{"compound": "IrSnTe₄", "space_group": "#10", "method": "r²SCAN+rVV10", "elastic Debye temperature [K]": 200.9}